| Crystal | Method | Remark | Nearest-neighbor W distance at the step foot [Å] | q_Bader at the step foot [e] | Absolute value of the Hirshfeld magnetic moment at the step's foot [μ_B] |
|---|---|---|---|---|---|
| a single Ag adatom at a close-packed step of W(110) | r²SCAN+rVV10 | the slab's magnetism may be an artefact | 2.71 | -0.23 | 0.00 |